Simulation summary

- LaNi2In2B (P4/mmm, #123): r2SCAN enthalpy of formation -0.3 eV atom⁻¹